DFT results

formula & case & method & remark & average O 1s XPS binding-energy shift (initial-state approximation, referenced to the same atoms without the defect) [eV] \\
\hline
low-density amorphous structure of InGaZnO$_{4}$ at 5.53 grams per cubic centimetre & 14 O atoms (those within 4 Å of the defect) at an O vacancy holding one H (charge -1; as H on metal; the missing O was bonded to 2 In and 1 Zn; nearest metals In at 2.0 Å, In at 2.1 Å, Zn at 2.7 Å, Zn at 3.5 Å and In at 3.6 Å) & DFT-r2SCAN & not checked against measurements; a learned potential made the glass; it may ionize in a larger cell; metals trap two of the electrons, and in HSE06 such forms are almost never as stable as charge +1; without the cell's charged background, about 0.2 eV higher per unit of positive charge & 0.04 \\